crystal & space group & functional & bulk modulus B$_{0}$ [GPa] \\
\hline
ordered In$_{0.75}$Al$_{0.25}$Sb & P$\bar{4}$3m & r²SCAN+rVV10 & 49 \\
Sr2Cu2ZnO2Se2 & I4/mmm & r2SCAN & 81 \\
In$_{2}$Pd$_{2}$Mg$_{7}$ & Immm & r2SCAN & 60 \\
Ni$_{2}$ScP$_{2}$ & I4/mmm & r2SCAN & 170 \\
Ba2Ni2Al & C2/c & r2SCAN & 28 \\
Tl2Te3O7 & P-1 & r2SCAN & 24 \\
Ba4Te3S & P2/c & r²SCAN+rVV10 & 35 \\
BaSr & P21/m & r2SCAN & 10 \\
Sc2SiSe & P4/mmm & r2SCAN & 86 \\
Cu$_{3}$PdLa$_{2}$ & Fmmm & r2SCAN & 77 \\
Fe$_{2}$Sr$_{2}$Ge$_{2}$N & C2/m & r2SCAN & 56 \\
Ca11Mn2N10 & Cm & r2SCAN & 61 \\